zinc-blende GeSi (F-43m, #216), S at the Si position (S<sub>Si</sub>), ordered compound, not a random alloy, M<sub>tot</sub>(q = +2) = 0 μB, M<sub>tot</sub>(q = +1) = 1 μB by DD-r2SCAN → mass-weighted displacement ΔQ between the charge states (+2/+1) 0.62 amu^½ Å, largest displacement of an atom between the charge states (+2/+1) 0.02 Å
monoclinic HfO<sub>2</sub>, Si at the Hf position (Si<sub>Hf</sub>), total magnetic moment 0 μB for q = 0 and 1 μB for q = -1, metastable configuration at q = 0 by HSE → mass-weighted displacement ΔQ between the charge states (0/-1) 6.41 amu^½ Å, largest displacement of an atom between the charge states (0/-1) 0.71 Å
β-Si3N4 (P63/m), Os on Si's site, net spin 1 μB at charge +1 and 0 μB at charge 0 by r²SCAN → mass-weighted displacement ΔQ between the charge states (+1/0) 1.65 amu^½ Å, largest displacement of an atom between the charge states (+1/0) 0.10 Å
low quartz (O<sub>2</sub>Si), Os at the Si position (Os<sub>Si</sub>), total magnetic moment 3 μB for q = -1 and 2 μB for q = -2, metastable configuration at q = -1 by r²SCAN → mass-weighted displacement ΔQ between the charge states (-1/-2) 5.56 amu^½ Å, largest displacement of an atom between the charge states (-1/-2) 0.46 Å
2H-AlN, Ca at the Al position (Ca<sub>Al</sub>), net magnetization 1 μB (q = 0), 0 μB (q = -1) by DD-r2SCAN → mass-weighted displacement ΔQ between the charge states (0/-1) 1.48 amu^½ Å, largest displacement of an atom between the charge states (0/-1) 0.14 Å
near-interface O vacancy in Al<sub>2</sub>O<sub>3</sub>/GaN(0001), interface 1, GaN (0001) (Ga face)/amorphous Al<sub>2</sub>O<sub>3</sub>, d = 2.7 Å into the Al<sub>2</sub>O<sub>3</sub>, site bonded to 3 Al atoms by HSE (remark: one site in one model; one charge is only metastable; includes a wider rearrangement of the stack; a nearby site is lower; a lower state of another sort isn't counted; not converged with the cell's size; a lower structure may be missing; this method missed its lab check; includes rebonding) → mass-weighted displacement ΔQ between the charge states (+2/0) 13.2 amu^½ Å
4H-SiC (P63mc), interstitial Si, net spin 1 μB at charge -1 and 0 μB at charge -2 by r²SCAN (remark: one charge is never the lowest (negative U)) → mass-weighted displacement ΔQ between the charge states (-1/-2) 1.33 amu^½ Å, largest displacement of an atom between the charge states (-1/-2) 0.17 Å
zinc-blende InP, vacant In site (Va<sub>In</sub>), net magnetization 2 μB (q = -1), 1 μB (q = -2) by HISS (remark: the same atoms are lower as another defect; the spin is unsure) → mass-weighted displacement ΔQ between the charge states (-1/-2) 4.81 amu^½ Å, largest displacement of an atom between the charge states (-1/-2) 0.46 Å
wurtzite GaN (P6<sub>3</sub>mc, #186), Si at the N position (Si<sub>N</sub>), net magnetization 0 μB (q = +3), 1 μB (q = +2) by HSE (remark: it has rearranged away from the named sites; one charge is never the lowest (negative U); the same atoms are lower as another defect) → mass-weighted displacement ΔQ between the charge states (+3/+2) 2.87 amu^½ Å, largest displacement of an atom between the charge states (+3/+2) 0.19 Å
diamond cubic Si (Fd-3m), Au on Si's site next to C on Si's site, net spin 0 μB at charge +1 and 1 μB at charge 0 by DD-r2SCAN → mass-weighted displacement ΔQ between the charge states (+1/0) 1.38 amu^½ Å, largest displacement of an atom between the charge states (+1/0) 0.08 Å
nitrogen vacancy near the interface of silicon (001) with Si<sub>3</sub>N<sub>4</sub>, 3.7 Å deep in the a-Si<sub>3</sub>N<sub>4</sub> layer measured from interface 1, bonded to 3 Si by HSE (remark: one site in one model; this method missed its lab check; includes rebonding) → mass-weighted displacement ΔQ between the charge states (+1/0) 6.0 amu^½ Å
diamond-cubic Ge (Fd-3m), N on Ge's site next to a vacancy of Ge, net spin 0 μB at charge -1 and 1 μB at charge -2 by DD-r2SCAN (remark: the spin is unsure; depends on the cell's size) → mass-weighted displacement ΔQ between the charge states (-1/-2) 2.25 amu^½ Å, largest displacement of an atom between the charge states (-1/-2) 0.10 Å
monoclinic O<sub>2</sub>Zr (P2<sub>1</sub>/c, #14), Te at the O position (Te<sub>O</sub>), O sublattice position coordinated by 4 Zr atoms, mean separation 2.21 Å, total spin magnetization 0 μB (charge state +4), 1 μB (charge state +3) by DD-r2SCAN (remark: it has rearranged away from the named sites; one charge is never the lowest (negative U); an unsure charge correction) → mass-weighted displacement ΔQ between the charge states (+4/+3) 3.62 amu^½ Å, largest displacement of an atom between the charge states (+4/+3) 0.26 Å
sapphire (Al<sub>2</sub>O<sub>3</sub>), P at the O position (P<sub>O</sub>), net magnetization 0 μB (q = +7), 1 μB (q = +6) by HISS (remark: it has rearranged away from the named sites; one charge is never the lowest (negative U); the same atoms are lower as another defect; an unsure charge correction) → mass-weighted displacement ΔQ between the charge states (+7/+6) 2.35 amu^½ Å, largest displacement of an atom between the charge states (+7/+6) 0.27 Å
interstitial hydrogen close to the interface of nitridated SiO<sub>2</sub> on the polar faces of 4H-SiC, 1.2 Å into the amorphous SiO2 from interface 2, the C face, (000-1), of 4H-SiC against nitrided SiO2, bonded to 1 N at charge +1, bonded to 1 O at charge -1 by HSE (remark: one site in one model; the H stays a proton, with its electrons on the stack's own atoms; its depth differs with its charge; this method missed its lab check; includes rebonding) → mass-weighted displacement ΔQ between the charge states (+1/-1) 7.6 amu^½ Å
interstitial O near the interface of amorphous Al2O3 on amorphous InGa3Zn2O8, 0.9 Å into the amorphous InGa3Zn2O8 from interface 2, bonded to 1 Al + 1 In + 1 O at charge +2, bonded to 1 Ga + 1 In + 1 Zn at charge -2 by HSE (remark: one site in one model; a metastable level; the glass itself may hold the carrier; includes a wider rearrangement of the stack; the defect moves or rebonds away from this site; not converged with the cell's size; its depth differs with its charge; this method missed its lab check; includes rebonding) → mass-weighted displacement ΔQ between the charge states (0/-1) 26.1 amu^½ Å
interstitial hydrogen near the interface between Si<sub>4</sub>O<sub>5</sub>N<sub>2</sub> and Si(001), 5.5 Å into Si, measured from interface 1, 2 Si bonds (q = +1), 1 Si bonds (q = -1) by HSE (remark: one site in one model; its depth differs with its charge; this method missed its lab check; includes rebonding) → mass-weighted displacement ΔQ between the charge states (+1/-1) 4.7 amu^½ Å
GaInO<sub>4</sub>Zn (P2/m, #10), Hf–vacancy defect pair (Hf<sub>In</sub>–Va<sub>O</sub>), cation-ordered cell, In site with 6 O neighbours (mean In–O 2.19 Å), O site with 1 Ga + 3 In neighbours (mean 2.15 Å), total moment 1 μB at q = +2 and 0 μB at q = +1, metastable configuration at q = +1 by HISS (remark: one charge is never the lowest (negative U); the pair isn't bound at some charges) → mass-weighted displacement ΔQ between the charge states (+2/+1) 4.48 amu^½ Å, largest displacement of an atom between the charge states (+2/+1) 0.26 Å
extra hydrogen atom in an interstitial position near the boundary between HfO<sub>2</sub> (amorphous) and MoS<sub>2</sub> (monolayer), host a-HfO<sub>2</sub>, depth from interface 2: 5.9 Å, bonded neighbors: 1 O at q = +1, 2 Hf at q = -1 by HSE06+D3(BJ) (remark: one site in one model; one charge is only metastable; not converged with the cell's size; this method missed its lab check; includes rebonding) → mass-weighted displacement ΔQ between the charge states (+1/-1) 11.8 amu^½ Å
c-BN, O at the N position (O<sub>N</sub>), net magnetization 0 μB (q = +1), 1 μB (q = 0) by r²SCAN (remark: one charge is never the lowest (negative U)) → mass-weighted displacement ΔQ between the charge states (+1/0) 1.43 amu^½ Å, largest displacement of an atom between the charge states (+1/0) 0.31 Å